Calculated properties

HSE12s+SOC gives trigonal MoSe₄Ta₂Te₂ (P3m1, No. 156) ((0001)-plane biaxial strain: +3%) a density of states within about 0.2 eV of the Fermi level of 0.424 states/eV per atom. MS-B86bl gives cubic V₃W₅ intermetallic (Im3̄m, No. 229) (ε_[111] = +2.4%, uniaxial) a density of states within about 0.2 eV of the Fermi level of 0.552 states/eV per atom. DFT (PBEsol) predicts that hexagonal TiMo₂Ru₃ intermetallic (P6̄m2, No. 187) has a density of states within about 0.2 eV of the Fermi level of 1.191 states/eV per atom. SCAN gives TiMoN2 (R-3m) a density of states within about 0.2 eV of the Fermi level of 0.517 states/eV per atom and a mean Fermi velocity of 5.352 10⁵ m/s.